Computed values

| crystal | symmetry | functional | remark | result |
|---|---|---|---|---|
| HgBaCs2Cl6 | Fm-3m | r2SCAN+rVV10 | - | computed E<sub>g</sub>^dir 3.94 eV |
| tetragonal BaPbZr<sub>2</sub>O<sub>6</sub> | #123 | HSE06 | - | computed E<sub>g</sub>^dir 4.73 eV |
| rhombohedral RbPbF<sub>3</sub> (rubidium lead fluoride) | #161 | HSE06+D3 | - | computed E<sub>g</sub>^dir 5.65 eV; crystallographic density D<sub>x</sub> 5.74 g/cm^3; decomposition energy (negative if stable) 11 meV per atom |
| tetragonal ZnBe(CO<sub>3</sub>)<sub>2</sub> | #122 | HSE06 | - | computed E<sub>g</sub>^dir 5.41 eV; crystallographic density D<sub>x</sub> 3.01 g/cm^3 |
| rhombohedral NaNdS<sub>2</sub> | #166 | HSE06 | 4f levels left out | computed E<sub>g</sub>^dir 3.61 eV |
| triclinic Li<sub>9</sub>Fe<sub>5</sub>O<sub>14</sub> | #2 | r2SCAN+U | - | computed E<sub>g</sub>^dir 0.61 eV |
| triclinic Ir<sub>3</sub>Te<sub>2</sub>I<sub>5</sub> | #2 | HSE06 | - | computed E<sub>g</sub>^dir 1.63 eV |
| orthorhombic Ba<sub>3</sub>CaBiI<sub>5</sub> | #65 | HSE06 | - | computed E<sub>g</sub>^dir 1.41 eV |
| RbLiF2 | I-42d | HSE06 | - | computed E<sub>g</sub>^dir 8.68 eV |
| triclinic N<sub>2</sub>S<sub>6</sub>O<sub>4</sub> | #1 | r2SCAN+D4 | - | computed E<sub>g</sub>^dir 2.05 eV |
| beta-tellurium trioxide | - | PBE | - | computed E<sub>g</sub>^dir 1.21 eV |
| monoclinic KCuIO<sub>5</sub> | #15 | r²SCAN | - | computed E<sub>g</sub>^dir 1.70 eV |